{"formula": "TiMoZn6", "sg": "P4/mmm", "xc": "r2SCAN meta-GGA", "compression modulus [GPa]": 133}
{"formula": "Ca2HfO4", "sg": "Pbam", "xc": "r2SCAN meta-GGA", "compression modulus [GPa]": 136}
{"formula": "TlLa5S8", "sg": "I-4, No. 82", "xc": "r2SCAN meta-GGA", "compression modulus [GPa]": 67}
{"formula": "In2SnSiP4", "sg": "Fmm2, No. 42", "xc": "r2SCAN meta-GGA", "compression modulus [GPa]": 60}
{"formula": "Ba3P14", "sg": "P2_1/c, No. 14", "xc": "r2SCAN meta-GGA", "compression modulus [GPa]": 23}
{"formula": "sodium hydrazinidoborane (NaBN2H6)", "sg": "P2_1/c, No. 14", "xc": "r2SCAN meta-GGA", "compression modulus [GPa]": 17}
{"formula": "Zr4Zn2O", "sg": "C2/m, No. 12", "xc": "r2SCAN meta-GGA", "compression modulus [GPa]": 131}
{"formula": "Hf2AsPS2", "sg": "Imm2, No. 44", "xc": "r2SCAN meta-GGA", "compression modulus [GPa]": 120}
{"formula": "CaLa2CoO6", "sg": "P-1, No. 2", "xc": "r2SCAN+U", "compression modulus [GPa]": 140}
{"formula": "Y4SnSbSe2", "sg": "P2/m, No. 10", "xc": "r2SCAN+rVV10", "compression modulus [GPa]": 69}
{"formula": "Ca2InSbO6", "sg": "P21/c", "xc": "r2SCAN meta-GGA", "compression modulus [GPa]": 158}
{"formula": "SrPdIn2Ge", "sg": "I4mm, No. 107", "xc": "r2SCAN meta-GGA", "compression modulus [GPa]": 66}
{"formula": "ZrNi5B2", "sg": "Immm, No. 71", "xc": "r2SCAN meta-GGA", "compression modulus [GPa]": 238}
{"formula": "SrMg2Ag2Ga2", "sg": "R-3m", "xc": "r2SCAN meta-GGA", "compression modulus [GPa]": 45}
{"formula": "AgIr2S4", "sg": "Fd-3m, No. 227", "xc": "r2SCAN meta-GGA", "compression modulus [GPa]": 115}
{"formula": "RbCu2TaSe4", "sg": "Ama2, No. 40", "xc": "r2SCAN+rVV10", "compression modulus [GPa]": 26}
{"formula": "V5Mo2Al2", "sg": "P-1", "xc": "r2SCAN meta-GGA", "compression modulus [GPa]": 163}
{"formula": "Ag3Au4", "sg": "Immm, No. 71", "xc": "r2SCAN meta-GGA", "compression modulus [GPa]": 131}
{"formula": "Ca6MgIn", "sg": "I4/mmm, No. 139", "xc": "r2SCAN meta-GGA", "compression modulus [GPa]": 23}
{"formula": "Ba2NiRhSn4", "sg": "Amm2, No. 38", "xc": "r2SCAN meta-GGA", "compression modulus [GPa]": 57}
{"formula": "Sr4NiTaO8", "sg": "Cmmm, No. 65", "xc": "r2SCAN+U", "compression modulus [GPa]": 128}
{"formula": "VRuRhIr", "sg": "Pmmm, No. 47", "xc": "r2SCAN meta-GGA", "compression modulus [GPa]": 311}
{"formula": "LaRuRh2B", "sg": "P4/mmm, No. 123", "xc": "r2SCAN meta-GGA", "compression modulus [GPa]": 180}
{"formula": "Cs2H2SiP4O14", "sg": "P-1, No. 2", "xc": "r2SCAN meta-GGA", "compression modulus [GPa]": 25}